First-principles data

formula	case	functional	remark	total energy minus the combined energy of 0.125 SrTiO3 and 0.875 BaTiO3, each in the perovskite structure [meV per formula unit]
perovskite (SrTiO3)_8 containing 7 substitutional Ba at Sr positions	one quasi-random cell, stress-free	HSE06 on r²SCAN+rVV10 geometries	not checked against measurements	12.7